a Ga vacancy near the interface of amorphous Al2O3 on amorphous InGaZnO4, 2.2 Å into the amorphous InGaZnO4 from interface 1 by HISS (remark: one site in one model; includes a wider rearrangement of the stack; an unsure charge correction; the same calculation in HSE06 missed its lab check) → transition level above valence band of amorphous InGaZnO4 (+1/-1) 2.25 eV, transition level above valence band of amorphous InGaZnO4 (0/-1) 2.40 eV
Ga interstitial at the a-SiO2/a-InGaZnO4 interface, structural model 2, 2.3 Å into the amorphous SiO2 from interface 2, bonded to 4 O at charge +3, bonded to 1 O at charge +1 by HSE (remark: one site in one model; a metastable level; its depth differs with its charge; this method missed its lab check) → transition level above valence band of amorphous InGaZnO4 (+2/+1) 1.78 eV, transition level below conduction band of amorphous InGaZnO4 (+2/+1) 0.84 eV, transition level above valence band of amorphous SiO2 (+2/+1) 2.63 eV, transition level below conduction band of amorphous SiO2 (+2/+1) 4.84 eV
Ga-site Al with added F close to the a-HfO2/a-InGaZnO4 interface, 2.9 Å into the amorphous InGaZnO4 from interface 1 by HSE (remark: one site in one model; a metastable level; involves a charge at which the stack's own anions bond to each other; this method missed its lab check) → transition level above valence band of amorphous InGaZnO4 (+1/0) 1.75 eV